AlF3 in the amorphous phase, reaction Al* + 3 F* + H2(g) → Al vacancy + AlHF2(g) + HF(g) at a top Al atom (originally bonded to 5 F), cell area 1.39 nm² by HSE06-D3(BJ)//r2SCAN+rVV10 (remark: r2SCAN+rVV10 missed its lab check on which materials etch; one site of one small amorphous model) → overall reaction energy, normalised to the number of atoms removed 5.37 eV
pristine amorphous Al2O3 surface, reaction Al* + 3 CH3COOH(g) → Al vacancy holding 3 H + Al(CH3COO)3(g) at a top Al atom (originally bonded to 3 O), cell area 1.11 nm² by RPBE//r2SCAN+rVV10 (remark: r2SCAN+rVV10 missed its lab check on which materials etch; one patch of a glass that a learned potential made) → overall reaction energy, normalised to the number of atoms removed -2.24 eV
bulk ZrF4 (C2/c), etch reaction ZrF4(s) + HNMe2(g) → ZrF3(NMe2)(g) + HF(g) by HSE06-D3(BJ)//r2SCAN+rVV10 (remark: only r2SCAN+rVV10 has a lab check's verdict) → overall reaction energy, normalised to the number of atoms removed 3.35 eV